DFT results

amorphous indium gallium oxide with an atomic In:Ga ratio of 1:5, O atom (bonded to 3 Ga at 1.84 to 2.25 Å), defect-free, quenched sample 6 by r²SCAN (remark: such values missed their lab check; a learned potential made the glass) -> quadrupole coupling C_Q of ¹⁷O 5.47 MHz, field-gradient asymmetry η 0.26